First-principles data

C10H14O3 [P2_1] by r²SCAN+rVV10 → distance to the next valence band 0.00 eV
BaSrTe2 [P4/mmm] by r²SCAN+rVV10 → distance to the next valence band 0.00 eV